Simulation summary

compound & symmetry & system & theory & remark & result \\
\hline
Ta4Ga2N & Pbam & neutral N vacancy, 28-atom cell, from the pure elements & HSE06 hybrid DFT & doubtful: it includes the strain energy of another functional's geometry & E$_{form}$ 3.7 eV \\
Ti$_{6}$ZnAs$_{2}$ & P31m, No. 157 & Vac$_{\mathrm{As}}^{×}$ center, 54-atom cell, chemical potentials of the pure elements & DFT (PBEsol) & - & E$_{form}$ 4.4 eV \\
BaSr$_{2}$Hf$_{3}$O$_{9}$ & P4/mmm, No. 123 & Vac$_{\mathrm{Hf}}^{×}$ center (site 2 of 2), 30-atom cell, chemical potentials of the pure elements & DFT (PBEsol) & - & E$_{form}$ 17.1 eV \\
TaIrAl(10-10) slab & P-62m, No. 189 & 12.8-Å-thick slab & HSE06 hybrid DFT & - & N(E) within ~0.2 eV of E$_{F}$ 0.440 states/eV per atom \\